Simulation summary

| Crystal | Space group | Case | Method | Result | observed |
|---|---|---|---|---|---|
| bcc Fe | Im-3m | (001) surface, 21.2 Å film | DFT (PBE) | average nearest-neighbour interatomic distance 2.447 Å; extent of the slab's atomic coordinates along the surface normal 19.85 Å; minimum nearest-neighbour distance 2.435 Å | - |
| orthorhombic iron ditelluride(010) surface | - | 6.2 Å thick film | DFT (PBEsol) | specific surface energy 1.04 J/m^2 | - |
| HfZrSe2Te2 | C2/m, no. 12 | - | PBE+D3(BJ) | enthalpy of formation -1.09 eV/atom | - |
| wurtzite ZnTe | P63mc | (11-20) surface, 10.7 Å film | DFT-LDA | electron affinity (EA) 3.64 eV | ZnTe (F-43m): electron affinity = 3.5 eV (300 K) |